GdHf3Ti7AsO24 (space group No. 1)
functional: DFT (r2SCAN)
density: 5.93 g/cm³
energy above competing phases: 47 meV/atom
cohesive energy: 6.79 eV/atom

Sn2OF2 (space group C2/m)
functional: r2SCAN+rVV10
density: 5.37 g/cm³
energy above competing phases: 15 meV/atom
cohesive energy: 4.35 eV/atom
experimental value: density = 5.11 g/cm³ (single crystal, measured density)

Zr4SiN2 (space group Cmcm)
functional: DFT (r2SCAN)
density: 6.50 g/cm³
energy above competing phases: 67 meV/atom
cohesive energy: 6.71 eV/atom
states at Fermi level: 0.42 per eV per atom

PbMg3Ti4O12 (space group No. 148)
functional: DFT (r2SCAN)
density: 4.65 g/cm³
energy above competing phases: 9 meV/atom
cohesive energy: 6.10 eV/atom

FeCo2Rh9 (space group P-3m1)
functional: DFT (r2SCAN)
density: 11.40 g/cm³
energy above competing phases: 30 meV/atom
cohesive energy: 5.28 eV/atom
states at Fermi level: 0.88 per eV per atom

Rb3SnBr6 (space group R-3)
functional: r2SCAN+rVV10
density: 3.68 g/cm³
energy above competing phases: 46 meV/atom
cohesive energy: 2.98 eV/atom

LuIr2Ge2 (space group No. 129)
functional: DFT (r2SCAN)
density: 13.43 g/cm³
energy above competing phases: 82 meV/atom
cohesive energy: 6.00 eV/atom
states at Fermi level: 0.43 per eV per atom

fluorite-type MgH2
functional: DFT (r2SCAN)
density: 1.65 g/cm³
energy above competing phases: 112 meV/atom
cohesive energy: 2.28 eV/atom
states at Fermi level: 0.06 per eV per atom
experimental value: MgH2 (P42/mnm): cohesive energy = 658.3 kJ/mol (298.15 K, atomisation enthalpy at 298 K); MgH2 (tetragonal, P42/mnm): density = 1.45 g/cm³ (298 K)